Calculated properties

* Fe3RuAl4 [P4/mmm]: DFT-r2SCAN formation enthalpy -0.33 eV per atom
* CaLaIrGa [Amm2], 193Ir Mössbauer spectroscopy: DFT-r2SCAN Ir Mössbauer isomer shift with respect to iridium metal 1.87 mm/s
* HfPd2Cu [P4/mmm]: DFT-r2SCAN volume-normalized absorption cross section of a small nanosphere in water (400–700 nm) 14 μm²/μm³, volume-normalized absorption cross section of a small nanosphere in water (700–1350 nm) 7.2 μm²/μm³
* Ti3TaC4 [Pm-3m]: DFT-r2SCAN Ti 3d PDOS at E_F (states/eV/Ti atom) 0.29, Ta 5d PDOS at E_F (states/eV/Ta atom) 0.23, C 2p PDOS at E_F (states/eV/C atom) 0.13
* V6CS2 [C2/m]: DFT-r2SCAN formation enthalpy -0.68 eV per atom
* Ta6RhPt [Pm-3]: DFT-r2SCAN shear modulus G 114 GPa, E 296 GPa, Poisson's ratio ν 0.29, theoretical density 16.8 g/cm³, bulk modulus B 240 GPa, elastic anisotropy index Aᵁ 0.54
* Ba3Zn2Si4 [C2/m]: DFT-r2SCAN maximum ρλ over the transport axes 173 ×10⁻¹⁶ Ω m²
* ScFeRu [Imma]: r2SCAN+SOC magnetocrystalline anisotropy constant 1.38 MJ/m³, anisotropy energy E_ani 0.40 meV per magnetic atom, anisotropy field B_a 5.5 T, magnetic hardness parameter 2.09, upper bound on (BH)_max 79 kJ/m³, spin-only saturation magnetization μ₀M_s 0.63 T
* CrPd4Au [Pmmm]: DFT-r2SCAN shortest Pd–Pd bond length 2.67 angstrom, d_NN(Cr–Pd) 2.72 angstrom, d_NN(Pd–Au) 2.81 angstrom
* CaMg3Cu8 [R3m]: DFT-r2SCAN (remark: metallic, and in good metals electrons carry most of the heat) K/μ 2.40, longitudinal speed of sound 5.00 km/s, shear-wave speed c_s 2.59 km/s, average acoustic velocity 2.90 km/s, T_Debye 352 K, minimum lattice contribution to the thermal conductivity 0.94 W m-1 K-1
* Na2CO3 [C2/m]: DFT-r2SCAN avg. Bader charge (Na) 0.89 e, avg. Bader charge (C) 2.33 e, avg. Bader charge (O) -1.37 e
* Sc5CuIn4 [P4/mmm]: DFT-r2SCAN avg. Bader charge (Sc) 1.33 e, avg. Bader charge (Cu) -1.58 e, avg. Bader charge (In) -1.27 e
* SrCo2Si [R-3m]: DFT-r2SCAN unscreened Drude ħω_p 4.04 eV, minimum unscreened plasma energy over polarizations 0.23 eV, lowest plasmon energy ħω_pl 13.13 eV, plasmonic FOM (−Re ε/Im ε) at 633 nm 0.22, percentage of solar radiation absorbed by an opaque slab 49 %, luminous transmittance of a 10 nm thick film 32 %
* MgS [P63mc]: DFT-r2SCAN formation enthalpy -1.65 eV per atom [observed: MgS (Fm-3m): formation enthalpy = -346 kJ/mol (298.15 K)]
* francisite-type BiCu3O2(SeO3)2Br: r2SCAN+rVV10 shear modulus G 27.7 GPa, E 73.4 GPa, Poisson's ratio ν 0.32, theoretical density 5.77 g/cm³, bulk modulus B 67.4 GPa, elastic anisotropy index Aᵁ 0.24
* Y2Cu4Ga3Ge [P-4m2]: DFT-r2SCAN plasma energy ħω_p 5.39 eV, rms Fermi velocity ⟨v_F²⟩^(1/2) 6.74 ×10⁵ m/s, bulk resistivity × electron mean free path 12.1 ×10⁻¹⁶ Ω m², lowest Drude plasma frequency 4.53 eV, maximum plasma frequency 5.77 eV, resistivity scaling figure of merit ρλ for the best axis 10.7 ×10⁻¹⁶ Ω m²
* BaMg2Rh [Cmcm]: DFT-r2SCAN formation enthalpy -0.30 eV per atom
* Sr2YMn2GaO7 [Ima2]: r2SCAN+U energy offset ΔE to the next same-spin valence band 0.00 eV
* Rb2Pt3S4 [Fmmm]: DFT-HSE06 calculated energy gap 2.37 eV
* Sm5Ge3C [P63/mcm]: DFT-r2SCAN λ at the reflectance dip 680 nm, reflectivity at the dip 40 %
* TlTbCdCl6 [P-31c]: r2SCAN+rVV10 formation enthalpy -1.94 eV per atom
* La6CO3N2 [C2/m]: DFT-r2SCAN avg. Bader charge (La) 1.69 e, avg. Bader charge (C) -2.04 e, avg. Bader charge (O) -1.47 e, avg. Bader charge (N) -1.85 e
* Sc2Pt2Ga3Ge [Cm]: DFT-r2SCAN imaginary part of the interband dielectric function at 0.5 eV 32, imaginary part of the interband dielectric function at 0.75 eV 31, imaginary part of the interband dielectric function at 1 eV 23, imaginary part of the interband dielectric function at 1.25 eV 26, imaginary part of the interband dielectric function at 1.5 eV 26, imaginary part of the interband dielectric function at 2 eV 24
* NpBeP [P63/mmc]: DFT-r2SCAN imaginary part of the interband dielectric function at 0.5 eV 53, imaginary part of the interband dielectric function at 0.75 eV 33, imaginary part of the interband dielectric function at 1 eV 30, imaginary part of the interband dielectric function at 1.25 eV 28, imaginary part of the interband dielectric function at 1.5 eV 22, imaginary part of the interband dielectric function at 2 eV 18